Computed values

r²SCAN predicts that P substituting for Se in Y3Sb2Se (space group P-3m1) (1 in 4) has a density of states within about 0.4 eV of the Fermi level of 0.256 states/eV per atom.